According to HSE06 ΔSCF on r2SCAN+rVV10 geometries, a Br atom (in BBr2; bonded to B; one of 2 alike) of the adsorbed product of the step O-H* + BBr3 → O-BBr2* + HBr on α-cristobalite SiO$_{2}$(101) surface with 4.9 single silanol groups per nm² (areal coverage of 0.61 per square nanometer) (remark: not checked against measurements; the product may have lower forms) has a Br 3d5/2 binding energy minus that of Br bonded to B in gaseous BBr$_{3}$ of -0.86 eV.

At the PBEsol ΔSCF on r2SCAN+rVV10 geometries level, a Br atom (no bond to the surface; accepting 3 H bonds from O) of reacted HBr (split into Br (with no bond to the surface) and H (on O)) on AlN(0001) slab with a mixed top termination of 75% Al–OH and 25% Al–H$_{2}$O (areal coverage of 1.00 per square nanometer) (remark: not checked against measurements; the slab has an unscreened polarization field; the surface is metastable, as it has a lower form; other products may be lower) shows a Br 3d5/2 binding energy minus that of Br bonded to H in gaseous HBr of -4.53 eV.

According to r2SCAN ΔSCF on r2SCAN+rVV10 geometries, a Br atom (bonded to Al of the surface; accepting an H bond from O) of reacted HBr (split into Br (on Al) and H (on O)) on pristine α-Al$_{2}$O$_{3}$(1-102) (areal coverage of 0.82 per square nanometer) (remark: not checked against measurements; other products may be lower) has a Br 3d5/2 binding energy minus that of Br bonded to H in gaseous HBr of -3.54 eV, an initial-state contribution to the Br 3d5/2 core-level shift relative to Br bonded to H in gas-phase HBr of -1.70 eV and a final-state term of ΔBE(Br 3d5/2) vs. gas-phase HBr (reference Br bonded to H) of -1.84 eV.

According to r2SCAN ΔSCF on r2SCAN+rVV10 geometries, a Br atom (bonded to Si) of intact adsorbed SiBr4 on hydroxyl-covered monoclinic HfO$_{2}$(-111) with OH densities of 2.3 nm⁻² (terminal) and 2.3 nm⁻² (bridging) (areal coverage of 0.76 per square nanometer) (remark: not checked against measurements; partly dissociated, with a bond stretched by over 18%; at best metastable, as a reacted form is lower) has a Br 3d5/2 binding energy minus that of Br bonded to Si in gaseous SiBr$_{4}$ of -2.71 eV, an initial-state contribution to the Br 3d5/2 core-level shift relative to Br bonded to Si in gas-phase SiBr$_{4}$ of -1.56 eV and a final-state term of ΔBE(Br 3d5/2) vs. gas-phase SiBr$_{4}$ (reference Br bonded to Si) of -1.15 eV.

According to r2SCAN ΔSCF on r2SCAN+rVV10 geometries, a Br atom (bonded to Ti) of intact adsorbed TiBr4 on O-precovered Ru(0001) (0.25 ML, hcp sites, 2×2) (areal coverage of 0.99 per square nanometer) (remark: not checked against measurements; partly dissociated, with a bond stretched by over 18%; at best metastable, as a reacted form is lower; a bond of the surface opens) has a BE(Br 3d5/2) + Φ(adsorbate-free surface) − BE(Br 3d5/2, Br bonded to Ti in TiBr$_{4}$ gas) of -2.56 eV, a Br 3d5/2 BE shift, initial-state part (adsorbate-free surface WF added, reference: Br bonded to Ti in gas-phase TiBr$_{4}$) of -0.61 eV and a Br 3d5/2 BE shift due to final-state effects, referenced to Br bound to Ti in TiBr$_{4}$ vapor (WF of the adsorbate-free surface added to the BE) of -1.95 eV.

At the r2SCAN ΔSCF on r2SCAN+rVV10 geometries level, a Br atom (bonded to Si of the surface; one of 2 alike) of reacted Br2 (split into 2 × Br (on Si)) on Si(111):H with a single H on every topmost Si atom (areal coverage of 0.87 per square nanometer) (remark: not checked against measurements; other products may be lower) shows a chemical shift ΔE$_{b}$ of the bromine 3d5/2 binding energy relative to bromine bonded to bromine in Br$_{2}$ vapour of -3.52 eV, a bromine 3d5/2 binding energy shift excluding final-state relaxation (measured from Br bonded to one neighbouring Br in Br$_{2}$ vapour) of -1.36 eV and a final-state part of ΔBE(Br 3d5/2) vs. Br bonded to Br in Br$_{2}$(g) of -2.16 eV.

At the HSE06 ΔSCF on r2SCAN+rVV10 geometries level, a Br atom (bonded to O and Zr of the surface) of reacted Br2 (split into Br (on Zr) and Br (on O and Zr)) on bare, unpassivated (-111) surface of the monoclinic polymorph of ZrO$_{2}$ (areal coverage of 0.75 per square nanometer) (remark: not checked against measurements; other products may be lower; less sure, as electrons probably drifted into a level that the hole pulls down) shows a chemical shift ΔE$_{b}$ of the bromine 3d5/2 binding energy relative to bromine bonded to bromine in Br$_{2}$ vapour of -1.44 eV.

At the all-electron r2SCAN ΔSCF on r2SCAN+rVV10 geometries level, a Br atom (bonded to Ta; Br-Ta 2.48 Å; one of 2 alike) of gaseous tantalum pentabromide (TaBr5) (single molecule in vacuum) (remark: its lab check passed, but lacked some of these elements) shows a Br 3d5/2 binding energy minus that of Br bonded to H in gaseous HBr of -1.74 eV.